Computed values

## the reactant complex of the gas-phase protolysis MoF5 + HCOOH → Mo(HCOO)F4 + HF, doublet
ωB97M-V//ωB97X-D3(BJ) results
remark: not checked against measurements
enthalpy at 298 K relative to the separated reactants: -114.3 kJ/mol